DFT results

Ba2LaRh [P4/nmm] was studied in PET-MAD-S 1.6 (machine-learned potential), where its formation energy per atom equals -0.35 eV/atom.